Calculated properties

- CaZn2As2 in P-3m1, Mg substituting for Zn, 1 in 12: DFT (PBE) substitution energy -0.7 eV